{"compound": "Ca2Al4Se3S5", "space_group": "P1", "method": "LDA", "remark": "doubtful: it includes the strain energy of another functional's geometry", "alloy formation enthalpy from the Cccm parent compounds CaAl2Se4 and CaAl2S4 [meV/atom]": 9.430}